Simulation summary

[DFT (PBEsol)] Ga4NP3 (P3m1), P = 6 GPa: average volume per atom = 16.9 Å³ per atom
[revTPSS] hafnium titanium chromium carbide HfTi3CrC5 (R3m): calculated bandgap energy = 0.00 eV
[DFT (PBEsol)] copper antimony disulphide (CuSbS2) (Pnma), P = 3 GPa: conduction-band effective mass = 0.35 m_e
[r2SCAN meta-GGA] ordered GaSb0.6As0.4 (C2): mass density = 5.456 g/cm³, mean nearest-neighbour (NN) spacing = 2.522 Å, lattice parameter along the a axis = 13.28 Å, cell parameter along the b axis = 5.949 Å, unit-cell parameter c = 9.394 Å, lattice angle β of the conventional cell = 134.9 °
[WC] Ti-Ru-Cu compound Ti3Ru2Cu (P-3m1): average DOS within approximately ±0.2 eV of the Fermi level = 0.606 states/eV per atom
[HSE06+D3(BJ)] C38H22 (P21/c), at 2 GPa (remark: doubtful: the cell isn't fully relaxed): conduction-band effective mass = 2.50 m_e
[r2SCAN meta-GGA] tantalum niobium tungsten carbide TaNb2WC4 (R3m), R3m configuration, 10% heteroatomic pairs: average DOS within approximately ±0.4 eV of the Fermi level = 0.370 states/eV per atom
[r2SCAN meta-GGA] Pb2Hf2ZrO8 (C2/m), at 5 GPa: mh* (harmonic average over directions) = 0.752 m_e, median of the optical transition energies = 7.637 eV
[r2SCAN+SOC] Ta-Mn-Pd compound TaMnPd6 (P4/mmm), P = 10 GPa: magnetic moment per atom = 0.58 μ_B/atom
[DFT (PBEsol)] Pt3Mn4 (R3), at 10 GPa (remark: not the ground state; doubtful: the cells may be in different spin or electronic states, so their differences needn't come from the stated change): lattice parameter along the a axis = 6.826 Å, unit-cell parameter c = 6.378 Å, mass density = 15.58 g/cm³, mean nearest-neighbour (NN) spacing = 2.459 Å, shortest bond length from Pt to its first coordination sphere = 2.515 Å, maximum first-shell bond length around platinum = 2.754 Å
[rev-vdW-DF2] AsFBr2 (Cm): wavenumber of the lowest-lying optical phonon at the Brillouin zone centre (negative if imaginary) = 35.31 cm-1
[SevenNet-0 (machine-learned potential)] CdPbO3 (R-3) (remark: without LO-TO splitting): highest optical phonon frequency at Γ = 499 cm-1
[r2SCAN meta-GGA] Ga6AlAsSb6 (R3m), (0001) biaxial strain, ε = -1%: (0001) out-of-plane strain = 0.467 %
[r2SCAN meta-GGA] Ga6AlN3Sb4 (R3m): average DOS within approximately ±0.4 eV of the Fermi level = 0.184 states/eV per atom
[HSE06 hybrid DFT] Sr2TaNO3 (Immm): average volume per atom = 14.7 Å³ per atom
[r2SCAN meta-GGA] CaMoN2 (Pmmn): mass density = 5.330 g/cm³, mean nearest-neighbour (NN) spacing = 2.040 Å, lattice parameter along the a axis = 3.173 Å, cell parameter along the b axis = 4.024 Å, unit-cell parameter c = 8.005 Å, mean bond length between the Mo site and its 5 nearest neighbours = 2.106 Å